When an ordered monolayer of the thiol C11H24OS (R-SH → RS* + ½ H2, R = 11-hydroxyundecyl) on (111) face of bare gold is calculated with optB88-vdW on rev-vdW-DF2 geometries (remark: this kind of calculation missed its lab check; without the metal adatoms that real thiolates bind; without the herringbone reconstruction), the coverage Γ of lowest E per molecule (tested at 3.92, 4.58 and 5.49) is 4.58 molecules/nm². When the gas-phase oxidative addition MoHCp(CO)2 + CH3CH2I → MoH(C2H5)CpI(CO)2 is calculated with transition-state theory with Eckart tunneling on ωB97M-V//ωB97X-D3(BJ) (remark: this method missed its lab check on rates; may be far slower at low pressure; backside and radical paths weren't searched), the log₁₀ of the second-order rate constant (cm³ molecule⁻¹ s⁻¹) in the infinite-pressure limit at 100 °C is -21.0, the log₁₀ of the second-order rate constant (cm³ molecule⁻¹ s⁻¹) in the infinite-pressure limit at 200 °C is -19.9, the log₁₀ of the second-order rate constant (cm³ molecule⁻¹ s⁻¹) in the infinite-pressure limit at 300 °C is -19.1 and the log₁₀ of the second-order rate constant (cm³ molecule⁻¹ s⁻¹) in the infinite-pressure limit at 400 °C is -18.6. We ran transition-state theory on HSE06-D3(BJ)//r2SCAN+rVV10 on the etch step (*N)Si(OH)3 + H2O(g) → *NH + Si(OH)4(g) (H2O breaking the last Si-N back bond; once the site has reacted with 2 H2O) on OH/NH-terminated β-Si3N4(0001) (6.0 OH/nm², 6.0 NH/nm²) (simulation cell of 1.50 nm²) (remark: r2SCAN+rVV10 missed its lab check on barriers; the reference surface relaxed to a lower form; the surface is metastable, as it has a lower form) and found that its log₁₀[r(1 Torr, 25 °C)/s⁻¹] for reaction from the gas phase (r per free site) is -21.2, its log₁₀[r(1 Torr, 250 °C)/s⁻¹] for reaction from the gas phase (r per free site) is -11.5, its log₁₀[r(1 Torr, 600 °C)/s⁻¹] for reaction from the gas phase (r per free site) is -6.2, its log10 of the rate constant in s⁻¹ for reaction from the adsorbed state at 25 °C is -19.9, its log10 of the rate constant in s⁻¹ for reaction from the adsorbed state at 250 °C is -6.1 and its log10 of the rate constant in s⁻¹ for reaction from the adsorbed state at 600 °C is 1.3. When an O atom (in CH3O3S, which has no bond to the surface; bonded to S; accepting an H bond from N, accepting an H bond from O; one of 3 alike) of reacted MeSO3H (split into CH3O3S (with no bond to the surface) and H (on N)) on NH2-, OH- and NH-terminated amorphous Si2N2O (1.7, 3.4 and 3.4 per nm², respectively) (at a coverage of 0.85/nm²) is calculated with r2SCAN+rVV10 (remark: one small patch, and a learned potential made the glass; the surface is metastable, as it has a lower form; other products may be lower), the d(O–S) is 1.47 angstrom, the H···A distance as acceptor A in O–H···A is 1.68 angstrom, the H···A distance as acceptor A in N–H···A is 2.04 angstrom and the vertical distance above the highest heavy atom of the adsorbate-free surface is 0.6 angstrom. When the band of the Si-O stretch of OH bonded to Si (mixed with the bend of OH bonded to Si; motion of the slab's own bonds; the higher in wavenumber of 2 such; one mode per cell) at the reacting site after the step O-H* + SiMe3(OEt) → O-SiMe2(OEt)* + CH4 on amorphous SiO2 slab bearing 4.1 OH per square nanometer of surface (in-plane cell area of 1.5 nm²) is calculated with PBEsol (remark: not checked against measurements; one small patch, and a learned potential made the glass; the product may have lower forms), the IR intensity per cell with the field normal to the surface is 84 km/mol. We ran PBEsol ΔSCF on r2SCAN+rVV10 geometries on a C atom (in CH3; bonded to 3 H, and to Ge of the surface) of reacted GaMe3 (split into C2H6Ga (on Ge) and CH3 (on Ge)) on H–Ge(100)(2×1) with one Ge–H bond per dimer atom (at a coverage of 0.78/nm²) (remark: not checked against measurements; other products may be lower) and found that its C 1s CLS (ref.: C bonded to 3 H and Ga in GaMe3 gas) is -0.67 eV. We ran HSE06 on r2SCAN geometries on an O atom (bonded to 4 Zn; 2.64 Å from the defect) at an O vacancy with one H 3.5 Å away (charge -1; as H on metal; the missing O was bonded to 1 In and 3 Zn; the metals nearest to the vacant site are In at 1.6 Å, Zn at 1.9 Å, Zn at 2.6 Å, Zn at 2.6 Å and Zn at 3.0 Å) in indium zinc oxide (amorphous, 1 In per 5 Zn) (remark: such values missed their lab check; a learned potential made the glass; metals trap two of the electrons, and in HSE06 such forms are almost never as stable as charge +1; includes a lasting rearrangement of the glass) and found that its ¹⁷O quadrupolar coupling constant C_Q is 2.18 MHz. When a surface N atom (bonded to 3 Al, and to Al of the adsorbate; level with the adsorbate-free surface's top heavy atom) beside intact adsorbed AlEt3 on clean (10-10)-oriented AlN surface (at a coverage of 1.08/nm²) is calculated with r2SCAN on r2SCAN+rVV10 geometries (remark: partly dissociated, with a bond stretched by over 18%; at best metastable, as a reacted form is lower), the N Bader charge (ground state) is -2.42 e and the Bader charge on core-ionised N, counting the hole's positive charge is -1.79 e. When N on O's site next to Sn on Hf's site in monoclinic HfO2 (P21/c) (charge +2, spin 1/2, on the O site with 3 Hf at a mean 2.08 Å, about C1 symmetry, nucleus: Hf with 7 O at 2.05 to 2.26 Å, 3.06 Å from the atom with the most spin) is calculated with HSE06 (remark: the isotropic part lacks core polarization), the ¹⁷⁷Hf Fermi contact hyperfine interaction is 16.3 MHz and the ¹⁷⁷Hf anisotropic hyperfine parameter b (A∥ = a + 2b) is 1.51 MHz. We ran harmonic transition-state theory on r2SCAN+rVV10//rev-vdW-DF2 on the reaction Ir(C2H4)2(acac)* → Ir(C2H4)(acac)* + C2H4* on Ir(211) precovered with 2.2 B per nm² (1.82 nm² cell, acac: acetylacetonate) (remark: the same calculation in rev-vdW-DF2 missed its lab check on clean surfaces' barriers; it may split as it lands; DFT didn't follow the whole path; may be too fast, as any rise to the separated fragments isn't counted) and found that its log10 of the forward rate coefficient in s⁻¹ at 200 °C is 10.1, its log10 of the forward rate coefficient in s⁻¹ at 300 °C is 10.7 and its log10 of the forward rate coefficient in s⁻¹ at 400 °C is 11.1. We ran PBEsol on rescaled r2SCAN geometries (VASP) on Zr_Ag at the (111) CTB in cubic Ag (Fm-3m) (remark: not checked against measurements) and found that its E_seg at the site nearest the fault plane, negative for binding is 0.034 eV and its segregation energy at the lowest-energy site near the fault (negative = bound) is -0.001 eV. When V_Si near the Si2N2O/Si(001) interface (Si side of interface 1, 3.5 Å in, site bound to 4 Si) is calculated with HSE06 (remark: one site in one model; a broken-symmetry spin state; this method missed its lab check), the vertical charge transition level above the Si VBM (charge +1 → 0) is 0.20 eV, the relaxation energy after the vertical transition from charge +1 to 0 is 0.13 eV, the vertical charge transition level above the Si VBM (charge 0 → +1) is -0.05 eV, the relaxation energy after the vertical transition from charge 0 to +1 is 0.12 eV and the mass-weighted structural difference between the equilibrium geometries in charge states +1 and 0 is 1.6 amu^½ Å. When ferroelectric t-BaTiO3(001) (P4mm) between (001)-oriented platinum plates with no voltage across them (BaO-terminated, 17 cation planes thick, fcc Pt electrodes lattice-matched to the film, sharp monodomain model, top interface's terminal cations fully replaced by Ca, P pointing down, away from the top interface) is calculated with LDA on r2SCAN+rVV10 geometries (remark: the same calculation in HSE06 missed its lab check), the electron barrier height for polarization directed away from the interface is 0.71 eV, the Φn (P pointing toward the interface) is 0.85 eV, the p-type Schottky barrier with polarisation pointing away from the interface is 1.07 eV and the φBp at the interface where P points from the film into the electrode is 0.93 eV. We ran r2SCAN on r2SCAN+rVV10 geometries on one Kr atom in vitreous Sc2O3 (remark: not checked against measurements; a learned potential made the glass; in some cells a lower path may be missing, or counted from a lower form of the glass, or one of the path's saddles is unconfirmed, so the barrier may be too low) and found that its median permeation activation energy EP (5 cells, maximum along the most favorable pathway through the glass, measured from the free gas) is 6.25 eV and its overall diffusion barrier along the optimal minimum-energy path (MEP) through the glass, referenced to the lowest-energy site (5-cell median) is 3.04 eV. When the reaction SiH2I2* → SiHI2* + H* on Ni-terminated δ-Ni2Si(100) (axes b < a < c) precovered with 5.7 Cl per nm² (1.05 nm² cell) is calculated with rev-vdW-DF2 (remark: this method missed its lab check on clean surfaces' barriers; an adsorbed state may be short-lived; it may split as it lands), the reaction barrier measured from the adsorbed reactant is 0.10 eV. We ran optB86b-vdW on r2SCAN geometries on Mg migration by the vacancy mechanism in ScAl (Pm-3m) (on Sc's site, paired with a vacancy of Sc) (remark: not checked against measurements) and found that its solute–vacancy binding enthalpy at 0 K (positive when the pair is bound) is 0.05 eV. We ran r2SCAN+rVV10//rev-vdW-DF2 on the reaction OH* → H* + O* on Al/Rh-terminated RhAl(110) precovered with 8.9 O per nm² (1.01 nm² cell) (remark: the same calculation in rev-vdW-DF2 missed its lab check on clean surfaces' barriers; the surface itself rearranges; the layer rearranges into a higher form than its reference, and a lower one may exist; the barrier may be too high, as the path starts above the reactants' lowest state; may include a further rebuilding of the surface) and found that its reverse barrier height, Eb,rev, from products at infinite separation on the surface is 1.30 eV. When N2O adsorbed on Ru(0001) precovered with 3.1 Me-amd per nm² (1.59 nm² cell, Me-amd: N,N'-dimethylacetamidinate) is calculated with RPBE//rev-vdW-DF2 (remark: the same calculation in rev-vdW-DF2 missed its lab check on clean surfaces; an adsorbed state may be short-lived; the clean surface's cell may differ in width), the adsorption energy difference from the bare surface (positive if weaker) is 0.65 eV. We ran LDA on ZrSSe (S-Zr-Se upward) on HfSe2, AbC AcB stacked heterobilayer (atomic planes listed from the bottom, A/B/C for anions, layers strained to share one in-plane unit cell) (remark: not checked against measurements; rough, as the gap is nearly or fully closed) and found that its interlayer separation measured between the facing planes of atoms is 2.921 angstrom, its potential step (top vacuum minus bottom vacuum) is -16.9 mV, its interlayer shear mode frequency in the rigid-layer approximation is 12.2 cm^-1 and its out-of-plane rigid-layer mode frequency is 32.1 cm^-1. We ran r2SCAN on an O atom (bonded to 3 Ga at 1.85 to 1.93 Å) (the lower in coupling of 2 such) in indium gallium oxide (amorphous, 1 In per 5 Ga) (melt-quench model no. 3, without defects) (remark: such values missed their lab check; a learned potential made the glass) and found that its ¹⁷O quadrupolar coupling constant C_Q is 6.21 MHz and its quadrupolar asymmetry parameter ηQ is 0.20. We ran ωB97X-D3(BJ) on the gas-phase oxidative addition Rh(MeCp) + PH3 → RhH(MeCp)(PH2) and found that its Rh Hirshfeld charge (first reactant) is 0.23 e, its second reactant's reacting P–H bond length is 1.42 angstrom, its P-H Mayer BO (reacting bond, reactant 2) is 0.98 and its Hirshfeld charge at the P center of the second reactant is 0.02 e. We ran r2SCAN+rVV10 on an interstitial Ni atom (Ni_i) in zinc-blende InAs and found that its nearest-neighbour distance dNN of Ni (neighbour: As), charge +1 is 2.37 angstrom. We ran DD-PBE0 on r2SCAN+rVV10 geometries on LaLuO3 perovskite ((110)-oriented film under 0% biaxial strain, space group P-1) (remark: not checked against measurements; 4f levels left out) and found that its calculated energy band gap is 6.94 eV. We ran rev-vdW-DF2//r2SCAN+rVV10 on aniline adsorbed on fluorinated wurtzite ZnO(0001), with 5.6 bridging F per nm² (undissociated, 0.92 molecules/nm²) (remark: not checked against measurements; the slab has an unscreened polarization field; a bond of the surface opens) and found that its adsorption energy (negative if bound) is -1.83 eV. When the gas-phase protolysis MoO(NH2)2Cl2 + NH3 → MoO(NH2)3Cl + HCl is calculated with transition-state theory with Eckart tunneling on ωB97M-V//ωB97X-D3(BJ) (remark: this method missed its lab check on rates; a lower saddle may exist), the log10 of the reaction efficiency k/k_coll at 100 °C in the high-pressure limit is -11.0, the log10 of the reaction efficiency k/k_coll at 200 °C in the high-pressure limit is -9.7, the log10 of the reaction efficiency k/k_coll at 300 °C in the high-pressure limit is -8.9 and the log10 of the reaction efficiency k/k_coll at 400 °C in the high-pressure limit is -8.3. We ran HSE06 on r2SCAN geometries on an In atom (with a share of the trapped electrons; neighbours O at 2.06, 2.13, 2.19 and 2.29 Å; nearest metal In at 2.93 Å; 2.93 Å from the defect) at interstitial H (charge -1; as a hydroxyl; nearest metals In at 2.4 Å, In at 2.6 Å, In at 2.6 Å, In at 2.9 Å and In at 2.9 Å) in amorphous-phase In2O3 (remark: such values missed their lab check, which had only other elements; a learned potential made the glass; it may ionize in a larger cell; metals trap two of the electrons, and in HSE06 such forms are almost never as stable as charge +1; includes a lasting rearrangement of the glass) and found that its QCC C_Q for In-115 is 380 MHz and its quadrupolar asymmetry parameter ηQ is 0.65. We ran r2SCAN on K at the In position (KIn) in cubic indium aluminum phosphide (InAl3P4) (P-43m) (alloy with ordered site occupancies) and found that its nearest-neighbour distance dNN of K (neighbour: P), charge -2 is 2.80 angstrom and its off-centre displacement of the K atom at charge -2 is 0.07 angstrom. When an interstitial H atom near the interface of a SiO2 layer on Si(001) (0.6 Å inside a-SiO2 from interface 1, Si coordination number 2 (q = +1) and 1 (q = -1)) is calculated with HISS (remark: one site in one model; shallow levels aren't counted; its depth differs with its charge), the stable charge state at the Si VBM is 1 e and the stable charge state at the Si CBM is -1 e. When the etch step (*Si)2SiBr2 + HF(g) → (*Si)SiBr2F + *SiH (HF breaking the Si-Si back bond; once the site has reacted with 1 Br2) on Si(100)-(2×1), with one Br on each dimer atom (1.18 nm² cell) is calculated with rev-vdW-DF2//r2SCAN+rVV10 (remark: r2SCAN+rVV10 missed its lab check on barriers; includes the strain of a crowded layer; one ligand starts as a bridge to another atom), the activation energy from the adsorbed state is 1.69 eV, the ΔETS vs. isolated reactants is 1.51 eV and the Ea (reverse) is 2.11 eV. We ran RPBE//rev-vdW-DF2 on I2 adsorbed on Si-terminated MnP-type RhSi(011) (axes b < a < c) precovered with 8.8 Cl per nm² (1.58 nm² cell) (remark: the same calculation in rev-vdW-DF2 missed its lab check on clean surfaces; an adsorbed state may be short-lived) and found that its adsorption energy difference from the bare surface (positive if weaker) is 1.22 eV. When an O atom (bonded to 3 Ga at 1.82 to 2.13 Å) in amorphous-phase Ga2O3 (melt-quench model no. 8, without defects) is calculated with HSE06 on r2SCAN geometries (remark: such values missed their lab check; a learned potential made the glass), the ¹⁷O quadrupolar coupling constant C_Q is 6.33 MHz. We ran LAK ΔSCF on r2SCAN geometries on a Hf atom (bonded to 6 O at 2.01 to 2.20 Å and 1 H at 2.30 Å; bonded to the added H; 3.0 Å into the orthorhombic Hf0.5Zr0.5O2 from the electrode's outer plane that the polarization points away from) at interstitial H (0.9 Å outside the electrode's outer plane that the polarization points away from) in a stack of W(001)/orthorhombic Hf0.5Zr0.5O2/W(001) stack with 6.0 extra O atoms per nm² (remark: atoms' shifts narrowly missed their lab check; one small model of the interface; the stack has a lower, rebuilt form; the oxide's binding energies are probably too high) and found that its Hf 4f binding energy relative to gas-phase HfF4 (solid referenced to the Fermi level, gas to the vacuum level) is -8.48 eV.